Calculated properties

Compound & Space group & System & Method & Remark & Result \\
\hline
YNi$_2$TaO$_6$ & #146 & - & PBEsol+U & - & largest local spin magnetic moment μ$_{spin}$ 1.766 μ_B \\
HfTiSe$_2$Te$_2$ & #156 & at 1.5 GPa & rev-vdW-DF2 & - & V/N 24.8 A^3/atom \\
ZrNbGa & #139 & under uniaxial strain of +1% in the [110] direction & DFT-r2SCAN & - & strain averaged over the two transverse directions -0.179 % \\
K2NiF4-type calcium orthogermanate & - & (001)-plane biaxial strain: -1.5% & TASK & - & direction-averaged hole mass m$_h$ (harmonic mean) 1.358 m₀ \\
tetragonal Fe4USi4 & I4/m & (001) in-plane biaxial strain of +1.2% & DFT-HSE06 & not the ground state & total magnetic moment per atom 0.23 Bohr magnetons per atom \\
Sn$_2$Si$_4$C$_5$Ge & #25 & - & DFT-HSE06 & - & V/N 13.4 A^3/atom \\
La$_2$TiN$_2$Se$_2$ & #139 & - & DFT-PBEsol & - & K$_0$ 106 GPa \\
Ta4Pd4AgAu3 & C2 & - & PET-OMat-S (machine-learned potential) & without LO-TO splitting & highest-frequency Γ mode without LO–TO splitting 186 cm^-1 \\
Cd3Mg3SSe5 & P3m1 & - & WC & - & conduction-band effective mass 0.13 m₀ \\
La$_3$Pt$_3$Bi$_4$ & #220 & - & LAK & - & density of states within about 0.4 eV of the Fermi energy 0.772 states/eV per atom \\
Ag$_4$CuIn$_3$ & #156 & (11$\bar{2}$0)-plane biaxial strain: +1.6% & DFT-r2SCAN & - & lattice strain perpendicular to the (11$\bar{2}$0) planes -1.624 % \\
Ir$_4$Rh$_4$Zn$_4$MgAl$_3$ & #111 & - & DFT-r2SCAN & - & formation energy -0.67 eV per atom \\